Simulation summary

AM05 predicts that GaBN2 in P3m1, no. 156 has a cell volume per atom of 9 A^3/atom.

HSE06@PBE predicts that Zr2SrBaO6 in R3m, no. 160 (+0.75% isotropic strain within the (0001) plane) has a calculated min. direct gap of 5.129 eV.